Computed values

Compound & Space group & System & Method & Remark & Result \\
\hline
zincblende indium monophosphide & F-43m, No. 216 & Ga atom occupying a P lattice site, spin magnetic moments of 2 and 3 μB in charge states +2 and +1, respectively & HISS & one charge is never the lowest (negative U); the same atoms are lower as another defect; the spin is unsure; such values missed their lab check & vertical emission energy if radiative (electron capture at charge +2) 0.77 eV; vertical photoionization energy (hole release from charge +2) 0.96 eV \\
β-trisilicon tetranitride & P63/m, No. 176 & H-C pair (H_i–C_Si), spin magnetic moments of 0 and 1 μB in charge states +1 and 0, respectively & DFT (r2SCAN) & one charge is never the lowest (negative U); such energies were too low in their lab check & vertical emission energy if radiative (electron capture at charge +1) 1.72 eV; vertical photoionization energy (electron release from charge 0) 3.90 eV; vertical emission energy if radiative (hole capture at charge 0) 1.09 eV; vertical photoionization energy (hole release from charge +1) 3.27 eV \\
Si2N2O & Cmc21 & vacancy of O, net spin 1 μB at charge +1 and 0 μB at charge 0 & HISS & one charge is never the lowest (negative U); such values missed their lab check & vertical emission energy if radiative (electron capture at charge +1) 3.88 eV; vertical photoionization energy (hole release from charge +1) 3.55 eV \\
baddeleyite (zirconium(IV) oxide) & - & Te atom occupying an O lattice site, at the O site with 3 Zr neighbors (average distance 2.09 Å), spin moment 1 μB in the +3 charge state and 0 μB in the +2 charge state, with the +3 charge state in a metastable structure & DFT (r2SCAN) & it has rearranged away from the named sites; one charge is never the lowest (negative U); the host also self-traps holes; such energies were too low in their lab check & vertical emission energy if radiative (hole capture at charge +2) 0.49 eV; vertical photoionization energy (hole release from charge +3) 2.16 eV \\
monoclinic HfO2 & P21/c & Rh on Hf's site, net spin 1 μB at charge -2 and 0 μB at charge -3, in a metastable form at charge -3 & DD-r2SCAN & a lower electronic state was found; the host also self-traps holes; such values missed their lab check & vertical emission energy if radiative (hole capture at charge -3) 3.23 eV \\
monoclinic gallium sesquioxide & - & Li atom occupying a Ga lattice site, Ga site in a shell of 4 O, mean radius 1.84 Å, charge states 0 and -1 with net moments of 2 μB and 1 μB respectively & DD-r2SCAN & the host also self-traps holes; such values missed their lab check & vertical emission energy if radiative (hole capture at charge -1) 0.86 eV; vertical photoionization energy (hole release from charge 0) 3.57 eV \\
bixbyite diindium trioxide & - & Be atom occupying an In lattice site, In site in a shell of 6 O, mean radius 2.19 Å, charge states 0 and -1 with net moments of 1 μB and 0 μB respectively & HISS & the same atoms are lower as another defect; such values missed their lab check & vertical emission energy if radiative (electron capture at charge 0) 0.58 eV; vertical photoionization energy (electron release from charge -1) 3.11 eV \\
diamond cubic elemental silicon & - & vacancy-In pair (V_Si–In_Si), spin magnetic moments of 0 and 1 μB in charge states +1 and 0, respectively & HISS & it has rearranged away from the named sites; such values missed their lab check & vertical emission energy if radiative (electron capture at charge +1) 0.89 eV; vertical photoionization energy (electron release from charge 0) 0.98 eV; vertical emission energy if radiative (hole capture at charge 0) 0.44 eV; vertical photoionization energy (hole release from charge +1) 0.53 eV \\
diamond-cubic Ge & Fd-3m & Cu on Ge's site, net spin 1 μB at charge -2 and 0 μB at charge -3 & HISS & such values missed their lab check & vertical emission energy if radiative (electron capture at charge -2) 0.22 eV; vertical photoionization energy (electron release from charge -3) 0.43 eV; vertical emission energy if radiative (hole capture at charge -3) 0.63 eV; vertical photoionization energy (hole release from charge -2) 0.85 eV \\
hexagonal gallium mononitride & - & vacancy-F pair (V_Ga–F_N), spin magnetic moments of 2 and 1 μB in charge states +1 and 0, respectively & hybrid DFT (HSE06) & the spin is unsure; such energies were too low in their lab check & vertical emission energy if radiative (electron capture at charge +1) 1.53 eV; vertical photoionization energy (electron release from charge 0) 2.61 eV; vertical emission energy if radiative (hole capture at charge 0) 0.61 eV; vertical photoionization energy (hole release from charge +1) 1.68 eV \\
zincblende gallium monoarsenide & - & Ga vacancy, spin magnetic moments of 1 and 0 μB in charge states -2 and -3, respectively & DFT (r2SCAN) & such energies were too low in their lab check & vertical emission energy if radiative (electron capture at charge -2) 0.25 eV; vertical photoionization energy (hole release from charge -2) 0.71 eV \\
4H-carborundum & - & Rh atom occupying a Si lattice site, h configuration on the Si sublattice, M(q = -1) = 2 μ_B, M(q = -2) = 3 μ_B & HISS & such values missed their lab check & vertical emission energy if radiative (electron capture at charge -1) 0.45 eV; vertical photoionization energy (electron release from charge -2) 1.16 eV; vertical emission energy if radiative (hole capture at charge -2) 2.52 eV; vertical photoionization energy (hole release from charge -1) 3.23 eV \\
alpha-quartz silicon(IV) oxide & - & interstitial O, overall spin moment 1 μB when the defect charge is +1, 0 μB when it is 0, metastable arrangement when it is +1 & DFT (r2SCAN) & such energies were too low in their lab check & vertical emission energy if radiative (electron capture at charge +1) 4.58 eV; vertical photoionization energy (hole release from charge +1) 2.03 eV \\
hexagonal La2O3 & P-3m1 & vacancy of O, on the O site with 4 La neighbours at a mean 2.39 Å, net spin 1 μB at charge -1 and 2 μB at charge -2, in a metastable form at charge -1 & hybrid DFT (HSE06) & one charge is never the lowest (negative U); the spin is unsure; the host also self-traps holes; such energies were too low in their lab check & vertical emission energy if radiative (hole capture at charge -2) 4.03 eV \\
monoclinic indium gallium zinc oxide & P2/m, No. 10 & Re atom occupying a Ga lattice site, no cation disorder, net spin moment per supercell 0 μB in charge state +4 and 1 μB in charge state +3 & hybrid DFT (HSE06) & such energies were too low in their lab check & vertical emission energy if radiative (electron capture at charge +4) 1.46 eV; vertical photoionization energy (hole release from charge +4) 1.56 eV \\
HfZrO4 & Pc & Ga on Hf's site, net spin 2 μB at charge +1 and 1 μB at charge 0, in a metastable form at charge +1 & DFT (r2SCAN) & the same atoms are lower as another defect; one charge would lose its carrier to a band; such energies were too low in their lab check & vertical emission energy if radiative (electron capture at charge +1) 3.86 eV \\
corundum (aluminum(III) oxide) & - & interstitial Rh atom, overall spin moment 0 μB when the defect charge is +3, 1 μB when it is +2, metastable arrangement when it is +3 & DD-r2SCAN & such values missed their lab check & vertical emission energy if radiative (electron capture at charge +3) 4.21 eV; vertical photoionization energy (electron release from charge +2) 7.73 eV; vertical emission energy if radiative (hole capture at charge +2) 2.42 eV; vertical photoionization energy (hole release from charge +3) 5.94 eV \\